Calculations on MgO2V (#166) (temperature: 300) with Boltzmann equation in r2SCAN+U yield an average phonon linewidth-to-frequency ratio at 300 K from the Boltzmann transport equation with r2SCAN+U of 0.57 % and a relative contribution of phonon coherences to the lattice thermal conductivity at 300 K (BTE, r2SCAN+U) of 0.47 %.
With Boltzmann equation in r2SCAN+U, we obtain for Ag4Al2MnNiO8 (#10) (temperature: 300) an average phonon linewidth-to-frequency ratio at 300 K from the Boltzmann transport equation with r2SCAN+U of 0.87 % and a relative contribution of phonon coherences to the lattice thermal conductivity at 300 K (BTE, r2SCAN+U) of 1.67 %.
With Boltzmann equation in r2SCAN+U+rVV10, we obtain for Cl12MnV5 (#164) an average phonon linewidth-to-frequency ratio at 300 K from the Boltzmann transport equation with r2SCAN+U of 1.00 %.
With Boltzmann equation in r2SCAN+U, we obtain for BiMnO4Pb (#14) (temperature: 300) an average phonon linewidth-to-frequency ratio at 300 K from the Boltzmann transport equation with r2SCAN+U of 4.66 % and a relative contribution of phonon coherences to the lattice thermal conductivity at 300 K (BTE, r2SCAN+U) of 30.35 %.